Computed values

With DFT-r2SCAN, we obtain for Pd<sub>Ni</sub> (next to 1 Co and 11 Ni) in CoNi<sub>8</sub> intermetallic (#139) (1 in 24) a density of states within about 0.4 eV of the Fermi level of 1.078 states/eV per atom, a spin polarisation near the Fermi level of -74.35 %, a net spin moment of the cell of 23.57 μB and a largest spin moment on one atom of 2.092 μB. Calculations on V<sub>Rh</sub>[0] in Zr<sub>6</sub>RhSn intermetallic (#200) (32-atom cell) with r2SCAN+SOC yield a density of states within about 0.4 eV of the Fermi level of 1.059 states/eV per atom. With HISS, we obtain for substitutional Nb on the Mo site (site 1 of 2) in WTiMo2S8 (P3m1) (1/6 substitution) a density of states within about 0.4 eV of the Fermi level of 0.103 states/eV per atom. With DFT-PBEsol, we obtain for Mn<sub>Ni</sub> (next to 8 Ni and 4 Pt) in FePt<sub>3</sub>Ni<sub>12</sub> intermetallic (#69) (1 in 24) a density of states within about 0.4 eV of the Fermi level of 1.320 states/eV per atom, a spin polarisation near the Fermi level of -43.38 %, a net spin moment of the cell of 25.31 μB and a largest spin moment on one atom of 3.134 μB. Calculations on V<sub>Co</sub>[0] in CoPtPdNi intermetallic (#119) (32-atom cell) with v2-sregTM yield a density of states within about 0.4 eV of the Fermi level of 1.074 states/eV per atom, a spin polarisation near the Fermi level of -52.97 %, a net spin moment of the cell of 24.77 μB and a largest spin moment on one atom of 1.990 μB. With optB88-vdW, we obtain for Sc<sub>3</sub>VRu<sub>4</sub> intermetallic (#123) a density of states within about 0.4 eV of the Fermi level of 0.608 states/eV per atom. With DFT-r2SCAN, we obtain for FePt<sub>2</sub> intermetallic (#141) a density of states within about 0.4 eV of the Fermi level of 0.642 states/eV per atom, a spin polarisation near the Fermi level of -37.47 % and a largest spin moment on one atom of 3.416 μB. With HISS, we obtain for Ge<sub>Sc</sub>[0] in scandium germanide (ScGe<sub>3</sub>) (#63) (32-atom cell) a density of states within about 0.4 eV of the Fermi level of 0.284 states/eV per atom. Calculations on a neutral Pd interstitial in LaYPd4Al2 (P-6m2) (32-atom cell) with DFT-HSE06 yield a density of states within about 0.4 eV of the Fermi level of 0.411 states/eV per atom. Calculations on Sb<sub>Sn</sub> in titanium tin sulfide (TiSn<sub>2</sub>S<sub>6</sub>) (#162) (25% Sb) with rev-vdW-DF2 yield a density of states within about 0.4 eV of the Fermi level of 0.270 states/eV per atom. With vdW-DF3-opt2, we obtain for Cd<sub>Al</sub> in YPd<sub>2</sub>Al<sub>3</sub> intermetallic (#191) (1 in 18) a density of states within about 0.4 eV of the Fermi level of 0.438 states/eV per atom. Calculations on Si<sub>Ge</sub> in CaRh<sub>6</sub>Ge<sub>3</sub>Sb (#187) (1 in 9) with DFT-HSE06 yield a density of states within about 0.4 eV of the Fermi level of 0.260 states/eV per atom.